Calculated properties

* Sr3Ag4Si2 (space group C2/m, no. 12), same cell size and shape as Sr3Zn4Si2: DFT-r2SCAN near-Fermi-level density of states (DOS, window half-width ≈ 0.2 eV) 0.341 states/eV per atom
* Hf2PdAs4 (space group P-4m2), +1.5% shear strain between [110] and [001]: rMS-RPBEl near-Fermi-level density of states (DOS, window half-width ≈ 0.2 eV) 0.336 states/eV per atom
* SrAg2Si2 (space group I4/mmm, no. 139), (001)-plane biaxial strain: +2%: DFT-PBEsol near-Fermi-level density of states (DOS, window half-width ≈ 0.2 eV) 0.318 states/eV per atom, E_strain 5.080 meV atom⁻¹, mean in-plane normal stress in the tension-positive convention 2.129 GPa
* Ca4RhAg3 (space group R-3m, no. 166): LAK near-Fermi-level density of states (DOS, window half-width ≈ 0.2 eV) 0.448 states/eV per atom